Calculated properties

At the transition-state theory on rev-vdW-DF2//r2SCAN+rVV10 (no better than guessing on published processes) level, the initial uptake of Mo(C6H6)2 after the inhibitor butanethiol (100 Pa; a full layer wherever it stays) on clean TiN(100) vs. a-SiO2 with 4.1 OH/nm² (P_prec = 10 Pa) (remark: this method missed its lab check on sticking probabilities; first steps on ideal surfaces, not a film's selectivity; one patch of a glass that a learned potential made; the limits are for a further step that takes 1 s or no time; the slab has a lower form; this approach missed its lab check on selectivity; uptake on SiO2 may be too low; uptake on TiN(100) may be too low) shows a lower limit of log10(uptake rate on TiN(100) / uptake rate on SiO2) at 150 °C of -67.4, a lower limit of log10(uptake rate on TiN(100) / uptake rate on SiO2) at 250 °C of -54.4, a lower limit of log10(uptake rate on TiN(100) / uptake rate on SiO2) at 350 °C of -45.6, an upper bound of the log10 uptake-rate ratio of TiN(100) to SiO2 at 150 °C of -64.0, an upper bound of the log10 uptake-rate ratio of TiN(100) to SiO2 at 250 °C of -49.1 and an upper bound of the log10 uptake-rate ratio of TiN(100) to SiO2 at 350 °C of -38.9.